DFT results

When rhombohedral CuHfNSe [R-3m] is calculated with HSE06, the volume per atom is 15.2 A^3/atom.
When the hexagonal titanium tantalum nitride TiTaN2(11-20) surface [P-6m2] is calculated with r2SCAN, the surface energy γ is 2.87 J/m².
We ran r2SCAN on the orthorhombic Ba5O4Te(113) surface [Cmcm] and found that its surface energy γ is 0.33 J/m².
We ran r2SCAN on NaCo3GeO8 [R-3m] (remark: the magnetic order is undecided) and found that its net magnetic moment μ is 0.15 Bohr magnetons per atom.
We ran PBE0 on MgSc4Al6O16 [C2/m] and found that its formation enthalpy is -3.34 eV per atom.
When cubic cadmium zinc selenide Cd4Zn12Se15 [I-43m] is calculated with r2SCAN, the net magnetic moment μ is 0.00 Bohr magnetons per atom.
We ran LDA on GaSnSbO6 [P42nm] and found that its volume per atom is 11.0 A^3/atom.
We ran HSE06 on cubic thorium oxide Th4O7 [Fd-3m] and found that its computed E_gap is 0.00 eV.